First-principles data

## α-quartz SiO2 in P3221, S on O's site, charge +1, spin 1/2, about C1 symmetry, nucleus: S with 2 Si at 2.17 to 2.18 Å, part of the defect and with the most spin
PBEsol on HSE06 geometries results
quadrupole coupling eQVzz/h of ³³S: -26.3 MHz
net spin on the atom (in its Voronoi cell): 0.713 electrons

## outward diffusion of O at the Ru/Si-terminated CsCl-type RuSi(110) surface, 1.4 O nm⁻², initial state: lowest-energy site 2.15–4.3 Å deep, final state: lowest-energy site ≤ 2.15 Å deep
r2SCAN+rVV10 on rescaled rev-vdW-DF2 geometries results
remark: not checked against measurements
overall barrier (without zero-point energy): 0.44 eV

## RhF6/CH3CH2OH process for Rh, RhF6(g) + 3 CH3CH2OH(g) → Rh(s) + 3 CH3CHO(g) + 6 HF(g)
RPBE//rev-vdW-DF2 results
remark: this method missed its lab check, putting depositions too far uphill
electronic reaction energy: -5.03 eV
reaction free energy with each gas at 1 bar (200 °C): -8.96 eV
reaction free energy with each gas at 1 bar (300 °C): -9.69 eV
reaction free energy with each gas at 1 bar (400 °C): -10.42 eV

## gas-phase reaction CoF(CO)2⁻ → Co(CO)2⁻ + F
ωB97M-V//ωB97X-D3(BJ) results
remark: not checked against measurements; unsure, as CCSD(T) disagrees; spin-contaminated; a ground state's spin is unsure
dissociation energy at 0 K: 5.41 eV

## rocksalt AlN co-doped with 4.17% Ca on the cation sublattice and 4.17% O on the anion sublattice, fully relaxed, single Al46Ca2N46O2 SQS
r2SCAN+rVV10 results
effective coordination number of N: 5.9
mean bond length of N: 2.028 Å

## Ge(111) saturated with one H on every outermost Ge atom, reaction Ge-H* + MoO2Cl2 → Ge-MoO2Cl* + HCl (ligand exchange on a hydrogen-ended surface), surface cell area 1.25 nm²
r2SCAN+rVV10 results
remark: not checked against measurements
activation barrier (from the adsorbed state): 1.17 eV
transition-state energy (relative to the separated reactants): 0.84 eV
reverse barrier (from the adsorbed products): 0.46 eV
overall barrier (largest rise from any state to a later one, desorption included): 1.17 eV

## WO3 in P21/c, No. 14, Na interstitial
r2SCAN with HSE06 band edges results
remark: a lower state may be missing
highest stable charge: 1 e
lowest stable charge: 0.00 e

## Σ7 (21-30)[0001] symmetric tilt grain boundary in hcp Ru
PBEsol + Landauer transport results
remark: the same calculation in r2SCAN missed its lab check
specific resistance: 0.580 fΩ m²
mean electron reflection probability: 45.8 %
Landauer conductance per area: 0.7896 ×10¹⁵ S/m²

## gaseous Al(N(CH3)2)2Cp
PBE0-D3(BJ) results
dipole moment: 0.91 D
HOMO energy: -5.62 eV
calculated HOMO-LUMO gap: 5.34 eV
zero-point energy: 653.7 kJ/mol
standard entropy at 298 K: 495 J/(mol K)

## phosphorus–antimony neutral-atom pair in isolation, zero of energy at infinitely separated atoms, lowest electronic state obtained
scalar-relativistic r2SCAN results
remark: not checked against measurements
interaction energy (1.3 Å apart): 36.98 eV
interaction energy (1.4 Å apart): 23.61 eV
interaction energy (1.5 Å apart): 14.13 eV
interaction energy (1.6 Å apart): 7.507 eV
interaction energy (1.8 Å apart): 0.049 eV
interaction energy (2 Å apart): -2.847 eV

## vacancy-compensated Ca-doped Hf0.5Zr0.5O2 in the antipolar Pbca structure, 3.12% Ca on cation sites, 1.56% V_O on O sites, coherent with the (001) plane of the polar phase at -2% biaxial strain, in its own most stable orientation, one SQS supercell (Zr16Hf15CaO63)
GGA-PBEsol results
remark: not checked against measurements
shortest edge of the pseudocubic cell: 4.938 Å
middle edge of the pseudocubic cell: 5.140 Å
longest edge of the pseudocubic cell: 5.250 Å

## an O vacancy with added NH near the interface of amorphous SiO2 on amorphous InGaZnO4, 1.2 Å into the amorphous InGaZnO4 from interface 2
HISS results
remark: one site in one model; a metastable level in HSE06; the passivant doesn't stay bonded at the defect; the same calculation in HSE06 missed its lab check
transition level above valence band of amorphous InGaZnO4 (+2/+1): 2.23 eV